crystal	symmetry	case	theory	remark	result
ScVNi2Sn2	R3m	-	r²SCAN	-	bulk modulus 124 GPa
Cu2TeS2	C2/m	-	r2SCAN+rVV10	-	magnetic moment 0.00 μB per atom
CuZn3InS5	P1	-	r²SCAN	-	lattice thermal conductivity along a at 300 K by the Boltzmann equation in r2SCAN 12.93 W/(m K); lattice thermal conductivity along b at 300 K by the Boltzmann equation in r2SCAN 11.72 W/(m K); lattice thermal conductivity along c at 300 K by the Boltzmann equation in r2SCAN 11.21 W/(m K); free path beyond which half of the heat is carried at 300 K by the Boltzmann equation in r2SCAN 274.6 nm; mean lattice thermal conductivity with one isotope of each element at 300 K by the Boltzmann equation in r2SCAN 12.08 W/(m K); share of the heat-carrying phonons' scattering that is by four-phonon collisions at 300 K by the Boltzmann equation in r2SCAN 16.0 %
Sc4Sb3S	Cmmm	-	r2SCAN+rVV10, harmonic	-	lowest optical phonon at Γ (negative if imaginary) by r2SCAN 80 cm⁻¹; highest phonon at Γ without the LO shift by r2SCAN 267 cm⁻¹; lowest phonon among the waves that double the cell (negative if imaginary) by r2SCAN 53 cm⁻¹; most imaginary phonon (negative, or 0 if there is none) by r2SCAN 0 cm⁻¹; top of the phonon spectrum by r2SCAN 267 cm⁻¹; mean phonon frequency by r2SCAN 165 cm⁻¹
TlMn2Se4	P2/m	-	HSE06	-	calculated band gap 0.00 eV
S4N2 (100)	P42nm	-	r²SCAN	-	surface energy 0.05 J/m²
C15 CaPt2 (100)	Fd-3m	-	r²SCAN	-	surface energy 1.38 J/m²
ReTe2	P-1	-	HSE06	-	calculated least direct gap 1.26 eV
CdI2-type RhTe2	-	-	r2SCAN, from the Fermi surface	-	mean plasma frequency in r2SCAN 5.53 eV
La3Cu2	I4/mmm	-	r²SCAN	-	magnetic moment 0.00 μB per atom
In5Bi2Te	Cm	-	r2SCAN+rVV10	-	density 7.99 g/cm³; energy above competing phases 46 meV/atom; cohesive energy 2.67 eV/atom; states at Fermi level 0.43 per eV per atom
Y4As3S	I4/mmm	-	r2SCAN+rVV10	-	spin polarisation of the current, negative for the minority spin 0.00 %; root-mean-square Fermi velocity 8.18 10⁵ m/s; lowest plasma frequency of any direction 3.74 eV; resistivity times mean free path 27.1 10⁻¹⁶ Ω m²; resistivity times mean free path, along the best axis 26.0 10⁻¹⁶ Ω m²; resistivity times mean free path, along the worst axis 29.6 10⁻¹⁶ Ω m²
L13 Pt3Cu	-	-	r²SCAN	-	magnetic moment 0.00 μB per atom
LaMnSbO6	P312	-	r²SCAN	the magnetic order is undecided	largest atomic moment 2.52 μB; magnetisation 0.29 T; lead of parallel spins over the best other order -4 meV per magnetic atom
pyrite-type CdSe2	-	-	HSE06	-	calculated least direct gap 1.72 eV
MgIn5S8	F-43m	-	r²SCAN	-	formation energy -0.86 eV per atom
Ba6Pt2Zn	P-31m	-	r²SCAN	-	formation energy -0.51 eV per atom
Y2TeSe2	Immm	-	r2SCAN+rVV10	-	formation energy -2.01 eV per atom
Ho5S7	C2/m	-	r²SCAN	-	density 6.49 g/cm³; energy above competing phases 3 meV/atom; states at Fermi level 0.11 per eV per atom
Au2InGa2	P63/mmc	-	r²SCAN	-	density 10.68 g/cm³; energy above competing phases -18 meV/atom; cohesive energy 3.25 eV/atom; states at Fermi level 0.32 per eV per atom
Y3SiSe2	Immm	spin-orbit: if heavy	r²SCAN	-	phonon-limited resistivity at 300 K along the best direction in r2SCAN, with any correction for spin-orbit coupling 17.06 μΩ cm; ratio of the highest to the lowest resistivity by direction in r2SCAN, with any correction for spin-orbit coupling 1.22; phonon-limited resistivity at 77 K by Ziman's formula in r2SCAN, with any correction for spin-orbit coupling 2.78 μΩ cm; rise of the phonon-limited resistivity with temperature at 300 K in r2SCAN, with any correction for spin-orbit coupling 0.369 % per K; Drude lifetime of the electrons at 300 K 15.6 fs; plasma energy in r2SCAN 4.02 eV
Ba8Bi4O3	C2	-	r2SCAN+rVV10	-	formation energy -1.74 eV per atom
Ba3Ca2Si2N6	C2/c	-	r²SCAN	-	lattice thermal conductivity along a at 300 K by the Boltzmann equation in r2SCAN 2.90 W/(m K); lattice thermal conductivity along b at 300 K by the Boltzmann equation in r2SCAN 2.46 W/(m K); lattice thermal conductivity along c at 300 K by the Boltzmann equation in r2SCAN 2.46 W/(m K); free path beyond which half of the heat is carried at 300 K by the Boltzmann equation in r2SCAN 28.6 nm; mean lattice thermal conductivity with one isotope of each element at 300 K by the Boltzmann equation in r2SCAN 2.61 W/(m K); share of the heat-carrying phonons' scattering that is by four-phonon collisions at 300 K by the Boltzmann equation in r2SCAN 7.0 %
SrAg2Se2	P-3m1	-	a photodiode's simulation (drift-diffusion, with HSE06's gap and AMSET on r2SCAN's bands)	-	photodiode bandwidth 25.85 GHz; bandwidth-efficiency product 25.77 GHz; saturation current density 4714.6 A/cm²; quantum efficiency at 405 nm 100 %
Cd2Ge2AsP3	C2	-	r²SCAN	-	lattice thermal conductivity along a at 300 K by the Boltzmann equation in r2SCAN 10.45 W/(m K); lattice thermal conductivity along b at 300 K by the Boltzmann equation in r2SCAN 9.90 W/(m K); lattice thermal conductivity along c at 300 K by the Boltzmann equation in r2SCAN 11.10 W/(m K); free path beyond which half of the heat is carried at 300 K by the Boltzmann equation in r2SCAN 308.7 nm; mean lattice thermal conductivity with one isotope of each element at 300 K by the Boltzmann equation in r2SCAN 10.80 W/(m K); share of the heat-carrying phonons' scattering that is by four-phonon collisions at 300 K by the Boltzmann equation in r2SCAN 10.8 %
CaGe(PO4)2	C2/c	-	PBE0	-	calculated band gap 7.22 eV
AlTe	R3m	-	r2SCAN+D4	-	formation energy -0.44 eV per atom
Ga2AlN3	Imm2	-	Boltzmann equation in the hybrid HSE06	-	share of the lattice thermal conductivity that is tunnelling between modes at 300 K by the Boltzmann equation in HSE06 0.08 %; ratio of the best direction's lattice thermal conductivity to the worst's at 300 K by the Boltzmann equation in HSE06 1.32; lattice thermal conductivity in its worst direction at 300 K by the Boltzmann equation in HSE06 115.28 W/(m K); mean width of the phonons, as a share of their frequency, at 300 K by the Boltzmann equation in HSE06 0.33 %; mean lattice thermal conductivity in HSE06 at 300 K 128.6 W/(m K)
Sc2Au2Sn	P4/mbm	-	r2SCAN, from the optical spectrum	-	plasma energy of the free electrons 4.14 eV
Y2Fe3Al	R-3m	-	r²SCAN	-	bulk modulus 85 GPa
In8BiAs7	F-43m	-	r²SCAN	-	bulk modulus 53 GPa
1T-SiTe2	P-3m1	-	r2SCAN, intrinsic part, bands filled at 300 K	-	spin Hall conductivity in r2SCAN with the spin along its own flow 69 ħ/e S/cm; spin Hall conductivity in r2SCAN 119 ħ/e S/cm